DFT results

PbAlBHfSe6 [R3] by DFT-PBEsol (remark: doubtful: the cell and its end members may not have kept one structure) -> energy of mixing from PbB2HfSe6 and PbAl2HfSe6 in the R-3 structure 46.63 meV/atom